First-principles data

r2SCAN on r2SCAN+rVV10 geometries run on bare Ge(100) p(2×2) surface with tilted dimers, surface Ge atom (bonded to 3 Ge, and to Se of the adsorbate; 0.4 Å below the adsorbate-free surface's top heavy atom) beside reacted H2Se (split into HSe (on Ge) and H (on Ge)), coverage 0.78 per nm² (remark: other products may be lower) finished: ground-state Bader charge of Ge = 0.21 e, QTAIM charge of Ge in the presence of the core hole, including the hole's charge = -0.09 e